Computed values

According to DFT-r2SCAN, Ge substituting for Ga (Ge_{Ga}) in LaZn5Ga2 (Immm) (1-in-8 replacement) has a near-Fermi-level density of states (DOS, window half-width ≈ 0.4 eV) of 0.248 states/eV per atom.
At the DFT-HSE06 level, CoTiRhSe4 (010) (Cm) (slab thickness = 3.5 Å) shows a calculated bandgap of 1.06 eV.
According to r2SCAN+SOC, Sn2Si5C (Cm) has a near-Fermi-level density of states (DOS, window half-width ≈ 0.2 eV) of 0.029 states/eV per atom.
At the DFT-r2SCAN level, Rh8Sn (110) (I4/mmm) (slab thickness = 11.5 Å) shows a near-Fermi-level density of states (DOS, window half-width ≈ 0.2 eV) of 1.463 states/eV per atom.
According to r2SCAN+SOC, neutral antisite Cu on the Pd sublattice (Cu_{Pd}) (site 3 of 3) in CaPd6Cu6 (C2/m) (26-atom cell, chemical potentials of the pure elements) (remark: doubtful: it includes the strain energy of another functional's geometry) has an E_form of 0.48 eV.
At the DFT-PBEsol level, ordered Ga0.75Al0.25N (010) (Cm) (slab thickness = 4.7 Å) shows a valence band maximum below the vacuum level of 5.58 eV.
At the DFT-r2SCAN level, a (0001)-cut slab of VCo3 (roughly 14 angstroms thick) (remark: doubtful) shows a magnetic moment per atom of 0.53 μB/atom.
According to DFT-PBEsol, La2WN4 (001) (Fddd) (slab thickness = 6.6 Å) has an electron affinity (EA) of 3.68 eV.